Simulation summary

When O atoms dispersed at random in the lattice interstices of VSi2 [#180] (3.2 defects per 100 lattice sites, initialized ferromagnetically) is calculated with DFT (PBEsol) (remark: the interstitials may not be on their most stable site), the d_min(O–O) is 3.50 angstrom, the shortest O–V distance is 1.95 angstrom, the shortest O–Si distance is 1.75 angstrom, the d_min(V–V) is 2.65 angstrom, the shortest V–Si distance is 2.39 angstrom and the d_min(Si–Si) is 2.34 angstrom.

When a carbon atom occupying a selenium lattice site (C_Se) in cristobalite-like GeSe2 [#122] is calculated with HSE06 hybrid DFT (remark: the host's gap may be too narrow), the (1+/1-) level relative to the valence band maximum is 0.85 eV and the (1+/1-) level's depth below the conduction band minimum is 1.59 eV.